DFT results

- NiIrMnV (space group No. 47), ε_[100] = -1%, uniaxial: WC (remark: doubtful) calculated band gap 0.0 eV
- Li2O (space group Fm-3m), +2.4% uniaxial strain along [110]: PBEsol energy relative to the unstrained cell 2.047 meV/atom, uniaxial stress, positive in tension 3.485 GPa
- Y2ZrN3 (space group P-3m1), at 4 GPa: PET-OMAD-S (machine-learned potential) (remark: without LO-TO splitting) top optical phonon 523 cm-1
- CuNiHf (space group No. 107): r²SCAN energy of formation -0.3 eV/atom
- V₂S₃ (space group No. 167), at a pressure of 2 GPa: HISS density of states within about 0.2 eV of the Fermi level 0.174 states/eV per atom
- Sn₂Cu₅Ni (space group No. 38), fixed AgCu₅Sn₂ cell: PBEsol mean distance to the nearest neighbour 2.609 Å, mean distance from the Ni site to its 12 nearest neighbours 2.731 Å
- Al₂ZnSe₄ (space group No. 121), -1% (110) biaxial strain: PBEsol lowest optical phonon at the zone centre (negative if imaginary) 84.51 cm⁻¹
- Lu₄PbBaO₈ (space group No. 38), +3% (001) biaxial strain: PBEsol volume 15 Å³/atom